Calculated properties

PBE+U predicts that Eu5Nb4O15 (P-3m1) has a net magnetization of 1.46 μ_B/atom.
WC gives Pt2Ni2SiGe3 (Pm) a density of states N(E) averaged over approximately E_F ± 0.2 eV of 0.315 states/eV per atom.